Formula  Symmetry  Case  Theory  Remark  Highest zone-center phonon frequency [cm⁻¹]
Sn5GeSi3C  Cm  -4.5% biaxial strain in the (001) plane  DFT (r2SCAN)  without LO-TO splitting  571